Calculated properties

triclinic SeTe (P1, #1) / r²SCAN / isotropic average of the electronic dielectric tensor: 18.40 / average static dielectric constant: 24.1 / average polar phonon energy: 14 meV / average phonon energy ⟨ħω⟩: 13 meV
orthorhombic CaF$_6$Sr$_2$ (Immm, #71) / r²SCAN / 1D u$_{rms}$(Sr) at 0 K: 0.039 Å / 1D u$_{rms}$(Ca) at 0 K: 0.048 Å / 1D u$_{rms}$(F) at 0 K: 0.062 Å
β-MoNi$_4$ / r²SCAN / mean force-constant self-term for Mo: 209 N/m / mean force-constant self-term for Ni: 154 N/m
cubic CdF$_2$ / r²SCAN / ΔE$_f$: -2.5 eV atom⁻¹ [observed: formation enthalpy -689.7 kJ/mol, or -2.383 eV/atom (fluorite (C1), 298 K)]
monoclinic Ba$_2$O$_9$P$_2$V (C2/c, #15), 300 K / r2SCAN+U / phonon thermal conductivity: 1.2 W/m-K / k$_L$ (no isotope scattering): 1.2 W/m-K / phonon thermal conductivity κ$_{ph}$ in grains of size 100 nm: 1.0 W/m-K / lattice heat diffusivity: 0.63 mm²/s / C$_V$/V: 1.87 MJ/(m³ K) / anharmonic linewidth/frequency (heat-capacity-weighted, %): 4.4
HfTe5 (Cmcm) / r2SCAN+rVV10 / dω_max/dP: -0.8 cm-1/GPa / Grueneisen coefficient of the highest-lying vibrational mode: -0.08 / minimum of −∂ln ω$_i$/∂ln V over modes with ω$_i$ ≥ 50 cm-1: -0.08 / bulk modulus (K): 22 GPa
ScPSe4 (P-1) / HSE06 + SOC / intrinsic Seebeck coefficient at 900 K: -255 μV/K
monoclinic BiGeKS$_4$ (P2$_1$/c, #14), 300 K / r2SCAN+rVV10 / intragrain lattice thermal conductivity along a for a grain size of 100 nm: 0.61 W/m-K / intragranular κ$_{lat}$ along the b axis (grain size 100 nm): 0.45 W/m-K / c-axis κ$_{ph}$ within one 100 nm crystallite: 0.36 W/m-K